First-principles data

| Compound | Symmetry | Case | Functional | Remark | Result |
|---|---|---|---|---|---|
| decomposition SiF₃I* → SiF₃* + I* over MnP-structured RhSi (011), Si termination, axes b < a < c | - | - | optB88-vdW//rev-vdW-DF2 | not checked against measurements | reaction energy at infinite separation of the adsorbed species -1.33 eV |
| Hf₀.₅Zr₀.₅O₂:Sr (Pca2₁, 3.12% cation-site substitution, 1.56% of O sites vacant for charge balance) | - | film orientation (001), -2% biaxial strain, Zr₁₆Hf₁₅SrO₆₃ simulation cell, one quasi-random structure | DFT-LDA | not checked against measurements | a 5.103 angstrom; b-axis length 4.903 angstrom; lattice parameter c 5.112 angstrom |
| gaseous Se(vinyl)Cl | - | name: chloro(vinyl)selenium | ωB97M-V//ωB97X-D3(BJ) | - | Se 4p weight in the hole orbital created by vertical ionization 65 %; C 2p weight in the hole orbital created by vertical ionization 25 %; Cl 3p weight in the hole orbital created by vertical ionization 10 %; r_rms of the orbital vacated on vertical ionisation 1.9 angstrom |
| the reaction SiCl3F* → SiCl2F* + Cl* on Ru/Si-terminated CsCl-type RuSi(110) | - | - | RPBE//rev-vdW-DF2 | DFT didn't follow the whole path | apparent activation barrier, referenced to the gas-phase reactant 1.39 eV |
| Sc-doped rutile TiO₂ with 2 Sc replacing Ti and 1 O vacancy per 8 formula units | - | lowest-energy configuration found, (001) film under +2% biaxial strain, space group Imm2 | r²SCAN+rVV10 | not checked against measurements | effective co-ordination number of scandium 5.9; Δr_max(Sc) from the ideal site 0.12 angstrom; Δr_max(O) from the ideal site 0.15 angstrom |
| zinc-blende silicon carbide | - | silicon–carbon divacancy (V_Si–V_C), 3C stacking, S = 1 center with charge 0, roughly C_3v-symmetric | r²SCAN on HSE06 geometries | such values missed their lab check; not corrected for spin contamination | spin-spin contribution to the zero-field splitting D 2004 MHz; magnitude of the transverse zero-field splitting from dipolar spin-spin coupling alone 0.00 MHz |
| diamond cubic silicon | Fd3̄m | H-vacancy pair (Hᵢ–V_Si), ground-state configuration in each charge state | r2SCAN meta-GGA | - | lowest diagonal component of the elastic dipole tensor in its principal axes, for charge state +1 and a Fermi level at the valence band edge (positive if it swells the crystal) -6.6 eV; middle eigenvalue of the elastic dipole tensor, charge state +1, EF at the valence band maximum (positive for lattice expansion) -6.6 eV; P1 in the +1 charge state for EF = Ev (elastic dipole principal values ordered P1 ≥ P2 ≥ P3, positive for dilatation of the crystal) 7.5 eV |
| oxidative addition reaction RhCl(CO) + SiH₂Cl₂ → RhH(SiHCl₂)Cl(CO) in the gas phase | - | - | ωB97X-D3(BJ) | - | transition-state entropy at 298 K and 1 bar (relative to the separated reactants, triplet path, step 2 of 2) -143.8 J/(mol K); zero-point contribution to the transition-state enthalpy (relative to the separated reactants, triplet path, step 2 of 2) -6.3 kJ/mol |
| aqueous [SnF₄]²⁻ ion | - | see-saw coordination, S = 0 state | B3LYP-D4/C-PCM with 12 explicit outer waters | - | mean Sn–F bond distance 2.210 angstrom; total number of HBs donated to the outer solvating waters 0.00; number of H-bonds accepted by the solute from the outer waters 7 |
| AbC/AcB structure of antiparallel (AP) bilayer PtSe₂ | - | with +4% biaxial strain applied, stacking notation starts at the bottom, capitals mark anions | optB86b-vdW | not checked against measurements | electrostatic potential step Δφ across the slab (vacuum above minus below) 78.7 mV; interlayer shear phonon frequency with the layers treated as rigid 18.5 cm^-1; rigid-layer compressional mode frequency 30.8 cm^-1; electrostatic potential offset Δφ of the upper layer relative to the lower (averaged over atomic positions) 64.5 mV |
| gaseous TiF2 | - | - | ωB97M-V//PBE0-D3(BJ) | - | E(BS singlet) − E(triplet) 32.7 kJ/mol |
| gas-phase dissociation CrMe2⁻ → CrMe⁻ + CH3 | - | - | ωB97M-V//ωB97X-D3(BJ) | not checked against measurements | energy of dissociation at 0 K 2.45 eV |
| a 3-layer stack of α-In2Se3 (fourfold side down) in AbBcA BcCaB CaAbC stacking | - | sites lettered from the bottom, anions in capitals | rev-vdW-DF2 | not checked against measurements; rough, as the gap is nearly or fully closed | energy of the valence band top measured from the vacuum level above -6.482 eV; conduction band edge with respect to the vacuum level above the slab -6.563 eV |
| surface dissociation step AlH₂(CH₃)* + * → AlH(CH₃)* + H* on Al/Sc-terminated Al₃Sc(111) | - | - | harmonic transition-state theory on RPBE//rev-vdW-DF2 | - | log10(kf/s⁻¹) at 200 °C 13.0; log10(kf/s⁻¹) at 300 °C 13.1; log10(kf/s⁻¹) at 400 °C 13.1; log10(k_rev/s⁻¹) at 300 °C, per site at unit coverages 10.1; common logarithm of the reaction probability per molecule striking the surface from the gas at 300 °C 0.0 |
| tetragonal polymorph of HfO₂ (P42/nmc) with 3.12% of its cation sites taken by Y and 3.12% by Ta | - | zero stress, one Hf₃₀YTaO₆₄ special quasirandom structure (SQS) | r2SCAN meta-GGA | not checked against measurements; the tetragonal cell has distorted in this method | pseudocubic short-axis length 5.071 angstrom; pseudocubic lattice parameter bpc, with apc ≤ bpc ≤ cpc 5.078 angstrom; longest pseudocubic lattice parameter 5.212 angstrom |
| CaF2 | Fm-3m | cleavage on the (211) plane, fluorite-type structure, cut between atomic planes 1.11 Å apart, with Ca and F outermost on both sides | PBEsol on rescaled r²SCAN geometries | not checked against measurements | unrelaxed work of separation (both surfaces combined) 2.61 J/m²; peak cohesive stress in unrelaxed cleavage, approximated by the stress at r2SCAN's peak-stress opening 13.5 GPa |